DFT results

With transition-state theory with Eckart tunneling on PBE0-D3(BJ)//ωB97X-D3(BJ), we obtain for the gas-phase formation of Ru(SiH3)Cl(CO)3 and HCl from RuCl2(CO)3 and SiH4 by silylation (remark: not checked against measurements) a log10 of the high-pressure-limit rate constant (cm³ molecule⁻¹ s⁻¹) at 100 °C of -13.1, a log10 of the high-pressure-limit rate constant (cm³ molecule⁻¹ s⁻¹) at 200 °C of -13.1, a log10 of the high-pressure-limit rate constant (cm³ molecule⁻¹ s⁻¹) at 300 °C of -13.1 and a log10 of the high-pressure-limit rate constant (cm³ molecule⁻¹ s⁻¹) at 400 °C of -13.0.
With transition-state theory with Eckart tunneling on ωB97M-V//ωB97X-D3(BJ), we obtain for the gas-phase insertion MoOCl3 + SiH2 → MoO(SiH2Cl)Cl2 (remark: this method missed its lab check on rates; in ωB97M-V at 300 °C it's limited by collisions, so only an upper bound; overstated, as the saddle lies below the reactants; may be far slower at low pressure) a log10 of the high-pressure-limit rate constant (cm³ molecule⁻¹ s⁻¹) at 100 °C of -9.4, a log10 of the high-pressure-limit rate constant (cm³ molecule⁻¹ s⁻¹) at 200 °C of -9.3, a log10 of the high-pressure-limit rate constant (cm³ molecule⁻¹ s⁻¹) at 300 °C of -9.3 and a log10 of the high-pressure-limit rate constant (cm³ molecule⁻¹ s⁻¹) at 400 °C of -9.2.
With transition-state theory with Eckart tunneling on CCSD(T)//ωB97X-D3(BJ), we obtain for the vapor-phase conversion of SiCl4 and BH3 into SiHCl3 and BH2Cl by exchange of ligands (remark: not checked against measurements) a log10 of the high-pressure-limit rate constant (cm³ molecule⁻¹ s⁻¹) at 100 °C of -23.0, a log10 of the high-pressure-limit rate constant (cm³ molecule⁻¹ s⁻¹) at 200 °C of -20.9, a log10 of the high-pressure-limit rate constant (cm³ molecule⁻¹ s⁻¹) at 300 °C of -19.4 and a log10 of the high-pressure-limit rate constant (cm³ molecule⁻¹ s⁻¹) at 400 °C of -18.4.
Calculations on the abstraction reaction Al(CH3)2Cl + OH → Al(CH2)(CH3)Cl + H2O in the gas phase with transition-state theory with Eckart tunneling on ωB97M-V//ωB97X-D3(BJ) (remark: in ωB97M-V at 300 °C it's limited by collisions, so only an upper bound; overstated, as the saddle lies below the reactants; the pair may be trapped as a complex) yield a log10 of the high-pressure-limit rate constant (cm³ molecule⁻¹ s⁻¹) at 100 °C of -9.2, a log10 of the high-pressure-limit rate constant (cm³ molecule⁻¹ s⁻¹) at 200 °C of -9.2, a log10 of the high-pressure-limit rate constant (cm³ molecule⁻¹ s⁻¹) at 300 °C of -9.1 and a log10 of the high-pressure-limit rate constant (cm³ molecule⁻¹ s⁻¹) at 400 °C of -9.1.
With transition-state theory with Eckart tunneling on ωB97M-V//ωB97X-D3(BJ), we obtain for the gas-phase reaction CH3CH2SH + cyclo[NHSiH2NHSiH2] → CH3CH2SSiH2NHSiH2NH2 (second reactant: a molecular model of a silazane ring of two Si; surface modeled: silicon nitride) (remark: not checked against measurements; a structure keeps a stray imaginary mode) a log10 of the high-pressure-limit rate constant (cm³ molecule⁻¹ s⁻¹) at 100 °C of -28.2, a log10 of the high-pressure-limit rate constant (cm³ molecule⁻¹ s⁻¹) at 200 °C of -25.6, a log10 of the high-pressure-limit rate constant (cm³ molecule⁻¹ s⁻¹) at 300 °C of -23.8 and a log10 of the high-pressure-limit rate constant (cm³ molecule⁻¹ s⁻¹) at 400 °C of -22.5.
Calculations on the gas-phase ligand exchange Ru(Me-amd)2(CO)2 + Si2H6 → RuH(Me-amd)(CO)2 + CH3NC(CH3)N(CH3)SiH2SiH3 (Me-amd: N,N'-dimethylacetamidinate) with transition-state theory with Eckart tunneling on r²SCAN-D4//ωB97X-D3(BJ) (remark: not checked against measurements) yield a log10 of the high-pressure-limit rate constant (cm³ molecule⁻¹ s⁻¹) at 100 °C of -27.9, a log10 of the high-pressure-limit rate constant (cm³ molecule⁻¹ s⁻¹) at 200 °C of -25.5, a log10 of the high-pressure-limit rate constant (cm³ molecule⁻¹ s⁻¹) at 300 °C of -23.9 and a log10 of the high-pressure-limit rate constant (cm³ molecule⁻¹ s⁻¹) at 400 °C of -22.7.
Calculations on the gas-phase silylation InF3 + Si2H6 → In(SiH3)F2 + SiH3F with transition-state theory with Eckart tunneling on PW6B95-D3(BJ)//ωB97X-D3(BJ) (remark: not checked against measurements) yield a log10 of the high-pressure-limit rate constant (cm³ molecule⁻¹ s⁻¹) at 100 °C of -15.4, a log10 of the high-pressure-limit rate constant (cm³ molecule⁻¹ s⁻¹) at 200 °C of -15.2, a log10 of the high-pressure-limit rate constant (cm³ molecule⁻¹ s⁻¹) at 300 °C of -15.0 and a log10 of the high-pressure-limit rate constant (cm³ molecule⁻¹ s⁻¹) at 400 °C of -14.9.
Calculations on the addition reaction MoOF4 + NH3 → Mo(NH2)(OH)F4 in the gas phase with transition-state theory with Eckart tunneling on PBE0-D3(BJ)//ωB97X-D3(BJ) (ωB97X-V for some structures) (remark: not checked against measurements; may be far slower at low pressure) yield a log10 of the high-pressure-limit rate constant (cm³ molecule⁻¹ s⁻¹) at 100 °C of -32.3, a log10 of the high-pressure-limit rate constant (cm³ molecule⁻¹ s⁻¹) at 200 °C of -28.3, a log10 of the high-pressure-limit rate constant (cm³ molecule⁻¹ s⁻¹) at 300 °C of -25.6 and a log10 of the high-pressure-limit rate constant (cm³ molecule⁻¹ s⁻¹) at 400 °C of -23.7.
Calculations on Ni(CO)3 + CH3CH2I → Ni(C2H5)I(CO)3 (gas phase, oxidative addition) with transition-state theory with Eckart tunneling on PW6B95-D3(BJ)//ωB97X-D3(BJ) (remark: the same calculation in ωB97M-V missed its lab check on rates; may be far slower at low pressure; backside and radical paths weren't searched) yield a log10 of the high-pressure-limit rate constant (cm³ molecule⁻¹ s⁻¹) at 100 °C of -27.9, a log10 of the high-pressure-limit rate constant (cm³ molecule⁻¹ s⁻¹) at 200 °C of -25.1, a log10 of the high-pressure-limit rate constant (cm³ molecule⁻¹ s⁻¹) at 300 °C of -23.2 and a log10 of the high-pressure-limit rate constant (cm³ molecule⁻¹ s⁻¹) at 400 °C of -21.9.
With transition-state theory with Eckart tunneling on PBE0-D3(BJ)//ωB97X-D3(BJ), we obtain for the gas-phase ligand exchange Rh(hfac)(CO)2 + Al(CH3)3 → Rh(CH3)(CO)2 + Al(hfac)(CH3)2 (hfac: hexafluoroacetylacetonate) (remark: not checked against measurements; one step's saddle wasn't found in DFT; overstated, as the saddle lies below the reactants) a log10 of the high-pressure-limit rate constant (cm³ molecule⁻¹ s⁻¹) at 100 °C of -14.7, a log10 of the high-pressure-limit rate constant (cm³ molecule⁻¹ s⁻¹) at 200 °C of -14.8, a log10 of the high-pressure-limit rate constant (cm³ molecule⁻¹ s⁻¹) at 300 °C of -14.9 and a log10 of the high-pressure-limit rate constant (cm³ molecule⁻¹ s⁻¹) at 400 °C of -14.9.
Calculations on the gas-phase ligand exchange BBr3 + AlH3 → BHBr2 + AlH2Br with transition-state theory with Eckart tunneling on ωB97M-V//ωB97X-D3(BJ) (remark: not checked against measurements; in ωB97M-V at 300 °C it's limited by collisions, so only an upper bound; overstated, as the saddle lies below the reactants) yield a log10 of the high-pressure-limit rate constant (cm³ molecule⁻¹ s⁻¹) at 100 °C of -9.4, a log10 of the high-pressure-limit rate constant (cm³ molecule⁻¹ s⁻¹) at 200 °C of -9.3, a log10 of the high-pressure-limit rate constant (cm³ molecule⁻¹ s⁻¹) at 300 °C of -9.3 and a log10 of the high-pressure-limit rate constant (cm³ molecule⁻¹ s⁻¹) at 400 °C of -9.2.
Calculations on the gas-phase reaction Al(CH3)3 + cyclo[NHSiH2NHSiH2] → Al(NHSiH2NHSiH2CH3)(CH3)2 (second reactant: a molecular model of a silazane ring of two Si; surface modeled: silicon nitride) with transition-state theory with Eckart tunneling on ωB97M-V//ωB97X-D3(BJ) (remark: not checked against measurements; a structure keeps a stray imaginary mode; overstated, as the saddle lies below the reactants) yield a log10 of the high-pressure-limit rate constant (cm³ molecule⁻¹ s⁻¹) at 100 °C of -12.2, a log10 of the high-pressure-limit rate constant (cm³ molecule⁻¹ s⁻¹) at 200 °C of -12.9, a log10 of the high-pressure-limit rate constant (cm³ molecule⁻¹ s⁻¹) at 300 °C of -13.3 and a log10 of the high-pressure-limit rate constant (cm³ molecule⁻¹ s⁻¹) at 400 °C of -13.5.
Calculations on the gas-phase abstraction Al(CH3CH(CH3)O)(CH3)2 + CH3 → Al(CH3CH(CH3)O)(CH2)(CH3) + CH4 with transition-state theory with Eckart tunneling on PW6B95-D3(BJ)//ωB97X-D3(BJ) yield a log10 of the high-pressure-limit rate constant (cm³ molecule⁻¹ s⁻¹) at 100 °C of -18.2, a log10 of the high-pressure-limit rate constant (cm³ molecule⁻¹ s⁻¹) at 200 °C of -17.4, a log10 of the high-pressure-limit rate constant (cm³ molecule⁻¹ s⁻¹) at 300 °C of -16.7 and a log10 of the high-pressure-limit rate constant (cm³ molecule⁻¹ s⁻¹) at 400 °C of -16.3.
Calculations on the gas-phase silylation Al(CH3CH(CH3)O)(CH3)2 + SiH4 → Al(SiH3)(CH3)2 + CH3CH(CH3)OH with transition-state theory with Eckart tunneling on ωB97M-V//ωB97X-D3(BJ) (remark: not checked against measurements) yield a log10 of the high-pressure-limit rate constant (cm³ molecule⁻¹ s⁻¹) at 100 °C of -31.7, a log10 of the high-pressure-limit rate constant (cm³ molecule⁻¹ s⁻¹) at 200 °C of -27.8, a log10 of the high-pressure-limit rate constant (cm³ molecule⁻¹ s⁻¹) at 300 °C of -25.2 and a log10 of the high-pressure-limit rate constant (cm³ molecule⁻¹ s⁻¹) at 400 °C of -23.4.
Calculations on the gas-phase reaction MoO2Br2 + SiCl(OSiH3)3 → MoO(OSi(OSiH3)3)Br2Cl (second reactant: a molecular model of a chloride; surface modeled: silica) with transition-state theory with Eckart tunneling on ωB97M-V//ωB97X-D3(BJ) (remark: not checked against measurements; another of the model's groups binds in the highest saddle, which may lie too low) yield a log10 of the high-pressure-limit rate constant (cm³ molecule⁻¹ s⁻¹) at 100 °C of -29.7, a log10 of the high-pressure-limit rate constant (cm³ molecule⁻¹ s⁻¹) at 200 °C of -27.2, a log10 of the high-pressure-limit rate constant (cm³ molecule⁻¹ s⁻¹) at 300 °C of -25.5 and a log10 of the high-pressure-limit rate constant (cm³ molecule⁻¹ s⁻¹) at 400 °C of -24.3.
With transition-state theory with Eckart tunneling on PBE0-D3(BJ)//ωB97X-D3(BJ), we obtain for the gas-phase reaction GeCl4 + HI → GeCl3I + HCl (remark: the same calculation in ωB97M-V missed its lab check on rates) a log10 of the high-pressure-limit rate constant (cm³ molecule⁻¹ s⁻¹) at 100 °C of -29.7, a log10 of the high-pressure-limit rate constant (cm³ molecule⁻¹ s⁻¹) at 200 °C of -26.1, a log10 of the high-pressure-limit rate constant (cm³ molecule⁻¹ s⁻¹) at 300 °C of -23.7 and a log10 of the high-pressure-limit rate constant (cm³ molecule⁻¹ s⁻¹) at 400 °C of -22.0.
Calculations on the O-atom transfer CuCl(g) + N2O(g) → CuOCl(g) + N2(g) with transition-state theory with Eckart tunneling on r²SCAN-D4//ωB97X-D3(BJ) (remark: the same calculation in ωB97M-V missed its lab check on rates; spin-contaminated; needs a change of spin, so may be far slower) yield a log₁₀ k∞ at 100 °C (singlet PES, k∞ in cm³ molec⁻¹ s⁻¹) of -18.1, a log₁₀ k∞ at 200 °C (singlet PES, k∞ in cm³ molec⁻¹ s⁻¹) of -16.8, a log₁₀ k∞ at 300 °C (singlet PES, k∞ in cm³ molec⁻¹ s⁻¹) of -15.9 and a log₁₀ k∞ at 400 °C (singlet PES, k∞ in cm³ molec⁻¹ s⁻¹) of -15.2.
Calculations on the gas-phase formation of SiH3SiBr3 and SiH3Br from SiBr4 and Si2H6 by silylation with transition-state theory with Eckart tunneling on r²SCAN-D4//ωB97X-D3(BJ) (remark: not checked against measurements) yield a log10 of the high-pressure-limit rate constant (cm³ molecule⁻¹ s⁻¹) at 100 °C of -48.7, a log10 of the high-pressure-limit rate constant (cm³ molecule⁻¹ s⁻¹) at 200 °C of -41.3, a log10 of the high-pressure-limit rate constant (cm³ molecule⁻¹ s⁻¹) at 300 °C of -36.5 and a log10 of the high-pressure-limit rate constant (cm³ molecule⁻¹ s⁻¹) at 400 °C of -33.1.
With transition-state theory with Eckart tunneling on ωB97M-V//ωB97X-D3(BJ), we obtain for the gas-phase protolysis Pt(CH3)2(cod) + HCl → Pt(CH3)(cod)Cl + CH4 (cod: 1,5-cyclooctadiene) (remark: this method missed its lab check on rates) a log10 of the high-pressure-limit rate constant (cm³ molecule⁻¹ s⁻¹) at 100 °C of -20.2, a log10 of the high-pressure-limit rate constant (cm³ molecule⁻¹ s⁻¹) at 200 °C of -18.9, a log10 of the high-pressure-limit rate constant (cm³ molecule⁻¹ s⁻¹) at 300 °C of -17.9 and a log10 of the high-pressure-limit rate constant (cm³ molecule⁻¹ s⁻¹) at 400 °C of -17.3.
With transition-state theory with Eckart tunneling on ωB97M-V//ωB97X-D3(BJ), we obtain for the gas-phase ligand exchange Rh(MeCp)(chd) + AlH3 → RhH(chd) + AlH2(MeCp) (chd: 1,3-cyclohexadiene) (remark: not checked against measurements; in ωB97M-V at 300 °C it's limited by the products' separation, so only an upper bound; one step's saddle wasn't found in DFT) a log10 of the high-pressure-limit rate constant (cm³ molecule⁻¹ s⁻¹) at 100 °C of -27.3, a log10 of the high-pressure-limit rate constant (cm³ molecule⁻¹ s⁻¹) at 200 °C of -22.9, a log10 of the high-pressure-limit rate constant (cm³ molecule⁻¹ s⁻¹) at 300 °C of -20.0 and a log10 of the high-pressure-limit rate constant (cm³ molecule⁻¹ s⁻¹) at 400 °C of -17.9.
With transition-state theory with Eckart tunneling on PW6B95-D3(BJ)//ωB97X-D3(BJ), we obtain for the gas-phase reaction Si(CH3)3(OCH3) + Si(NH2)4 → Si(CH3)3(NH2) + Si(NH2)3(OCH3) (second reactant: a molecular model of an amino group; surface modeled: silicon nitride) (remark: not checked against measurements; part of the path wasn't followed, so the barrier may be higher) a log10 of the high-pressure-limit rate constant (cm³ molecule⁻¹ s⁻¹) at 100 °C of -28.1, a log10 of the high-pressure-limit rate constant (cm³ molecule⁻¹ s⁻¹) at 200 °C of -25.7, a log10 of the high-pressure-limit rate constant (cm³ molecule⁻¹ s⁻¹) at 300 °C of -24.1 and a log10 of the high-pressure-limit rate constant (cm³ molecule⁻¹ s⁻¹) at 400 °C of -22.9.
With transition-state theory with Eckart tunneling on r²SCAN-D4//ωB97X-D3(BJ), we obtain for the gas-phase ligand exchange MoF5 + SiH2Cl2 → MoClF4 + SiH2ClF (remark: not checked against measurements) a log10 of the high-pressure-limit rate constant (cm³ molecule⁻¹ s⁻¹) at 100 °C of -16.9, a log10 of the high-pressure-limit rate constant (cm³ molecule⁻¹ s⁻¹) at 200 °C of -16.5, a log10 of the high-pressure-limit rate constant (cm³ molecule⁻¹ s⁻¹) at 300 °C of -16.3 and a log10 of the high-pressure-limit rate constant (cm³ molecule⁻¹ s⁻¹) at 400 °C of -16.0.
Calculations on the vapor-phase abstraction reaction of SiBr4 with hydrogen atoms producing SiBr3 and HBr with transition-state theory with Eckart tunneling on PW6B95-D3(BJ)//ωB97X-D3(BJ) yield a log10 of the high-pressure-limit rate constant (cm³ molecule⁻¹ s⁻¹) at 100 °C of -14.7, a log10 of the high-pressure-limit rate constant (cm³ molecule⁻¹ s⁻¹) at 200 °C of -13.6, a log10 of the high-pressure-limit rate constant (cm³ molecule⁻¹ s⁻¹) at 300 °C of -13.0 and a log10 of the high-pressure-limit rate constant (cm³ molecule⁻¹ s⁻¹) at 400 °C of -12.5.
Calculations on the gas-phase reaction SiCl(CH3)3 + Si(OH)3(Si(OH)3) → Si(CH3)3(Si(OH)3) + SiCl(OH)3 (second reactant: a molecular model of an oxygen vacancy, which is an Si-Si bond; surface modeled: silica) with transition-state theory with Eckart tunneling on ωB97M-V//ωB97X-D3(BJ) (remark: not checked against measurements; another of the model's groups binds in the highest saddle, which may lie too low) yield a log10 of the high-pressure-limit rate constant (cm³ molecule⁻¹ s⁻¹) at 100 °C of -46.5, a log10 of the high-pressure-limit rate constant (cm³ molecule⁻¹ s⁻¹) at 200 °C of -40.3, a log10 of the high-pressure-limit rate constant (cm³ molecule⁻¹ s⁻¹) at 300 °C of -36.2 and a log10 of the high-pressure-limit rate constant (cm³ molecule⁻¹ s⁻¹) at 400 °C of -33.4.